| formula | symmetry | system | functional | HSE06 donor ionization energy [eV] | HSE06 depth of the defect's deepest level from the nearer band edge [eV] |
|---|---|---|---|---|---|
| Mg₂Al₂Se₃S₂ | P-3m1 | manganese incorporated on the magnesium sublattice | the study of a defect in HSE06 (with r2SCAN+rVV10's lattice and size correction) | 2.23 | 0.21 |